In<sub>6</sub>MgNiSr<sub>2</sub> (P-3m1), (10-10)-oriented surface, 12.0 Å slab / r²SCAN (remark: doubtful) / density of states within about 0.2 eV of the Fermi level 0.529 states/eV per atom